{"compound": "MoW2N3", "space_group": "R32", "method": "LDA", "remark": "doubtful: it includes the strain energy of another functional's geometry", "formation energy [eV atom⁻¹]": -0.8}
{"compound": "Ag3Cu3Sn2", "space_group": "Pmm2", "method": "MACE-MPA-0 (machine-learned potential)", "formation energy [eV atom⁻¹]": 0.1}
{"compound": "Cs3V2CrF12", "space_group": "Amm2", "method": "LDA", "remark": "doubtful: it includes the strain energy of another functional's geometry", "formation energy [eV atom⁻¹]": -3.0}
{"compound": "InSbSeTe2", "space_group": "R3m", "system": "2D form, 1-layer", "method": "PBE+D3(BJ)", "formation energy [eV atom⁻¹]": -0.2}
{"compound": "In2GaTe3", "space_group": "P-3m1", "method": "MACE-MPA-0 (machine-learned potential)", "formation energy [eV atom⁻¹]": -0.3}
{"compound": "MgCd4S4Te", "space_group": "I-4m2", "method": "WC", "remark": "doubtful: it includes the strain energy of another functional's geometry", "formation energy [eV atom⁻¹]": -0.7}
{"compound": "ordered AlSe0.5S0.5", "space_group": "P3m1", "method": "LDA", "formation energy [eV atom⁻¹]": -0.8}
{"compound": "ordered W0.4Mo0.6", "space_group": "C2/m", "method": "PET-OMAD-S (machine-learned potential)", "formation energy [eV atom⁻¹]": 0.0}
{"compound": "TiMoN", "space_group": "I-4m2", "method": "LDA", "remark": "doubtful: it includes the strain energy of another functional's geometry", "formation energy [eV atom⁻¹]": -1.1}
{"compound": "chalcopyrite cadmium germanium arsenide", "method": "r2SCAN", "formation energy [eV atom⁻¹]": -0.2, "expt.": "formation enthalpy -64.8 kJ/mol, or -0.168 eV/atom"}
{"compound": "InSbSTe2", "space_group": "R3m", "method": "PBEsol+D3(BJ)", "formation energy [eV atom⁻¹]": -0.2}
{"compound": "CsK3Pb2O6", "space_group": "Pm", "method": "PBEsol", "formation energy [eV atom⁻¹]": -1.3}